DFT results

KTlCdSnTe4 (space group I222) by vdW-DF-cx => conduction-band effective mass 0.30 m_e
Sn₂HfGeO₈ (space group Immm) by DFT (r2SCAN) => conduction-band effective mass 0.29 m_e
MoSSe (space group R3m) by rVV10 => conduction-band effective mass 0.71 m_e
Cd₄SSeTe₂ (space group Amm2) by DFT (PBEsol) => conduction-band effective mass 0.05 m_e
CdCs₂GeSO₃ (space group P1) by DFT (PBEsol) => conduction-band effective mass 0.35 m_e
HgCdSe₂ (space group C2/c) by DFT (PBEsol) => conduction-band effective mass 0.55 m_e
CdZn4S3Te2 (space group Imm2) by EV93 => conduction-band effective mass 0.18 m_e
ZnPbTe₂ (space group P3m1), 2D sheet, 1 ML by TASK => conduction-band effective mass 0.17 m_e
MoCs₂OBr₅ (space group I4mm) by DFT (r2SCAN) => conduction-band effective mass 1.75 m_e
Na₂TeI₆ (space group R3̄) by DFT (LDA) (remark: doubtful) => conduction-band effective mass 2.00 m_e
Zr₂Hf₃S₄Se₆ (space group Cm) by EV93 (remark: doubtful) => conduction-band effective mass 0.55 m_e
NaLi3S4 (space group C222) by DFT (r2SCAN) => conduction-band effective mass 0.69 m_e
CdCa₂I₆ (space group P3̄1m), 2D sheet, 4 monolayers by DFT (LDA) (remark: doubtful) => conduction-band effective mass 0.54 m_e
Cr₂SrK₂O₈ (space group R3̄m) by SOGGA => conduction-band effective mass 2.77 m_e
AlBSb₂ (space group I4̄2d) by HSEsol => conduction-band effective mass 0.35 m_e
Pt₂Sn₂SSe₇ (space group Cm), 2D sheet, 1 ML by TASK (remark: doubtful: the result may have an error that comes from the set-up or the analysis) => conduction-band effective mass 0.86 m_e
IrCuS₂ (space group P2₁/m) by DFT (LDA) => conduction-band effective mass 0.34 m_e
SnO₂ (space group P3̄m1) by DFT (LDA) => conduction-band effective mass 0.27 m_e; vs measured: SnO2 (P42/mnm): electron mass 0.3 m_e (density-of-states)
SnGe3Se4S4 (space group P1) by DFT (LDA) => conduction-band effective mass 0.60 m_e
TaAg₃SSe₃ (space group R3m) by DFT (PBEsol) => conduction-band effective mass 0.45 m_e
NbScO₄ (space group Cmcm) by DFT (PBEsol) => conduction-band effective mass 0.84 m_e
NbLiSO (space group C2/m) by DFT (r2SCAN) (remark: doubtful: the cells may differ in a second way, such as a distortion that only some of them made, so their differences needn't come from the stated change) => conduction-band effective mass 0.88 m_e
CdI2-type SiS₂ (space group P3̄m1), 2D sheet, 1 ML by rVV10 => conduction-band effective mass 0.28 m_e
RhBiBr₆ (space group C2), 2D sheet, 3 monolayers by r2SCAN+rVV10 => conduction-band effective mass 4.19 m_e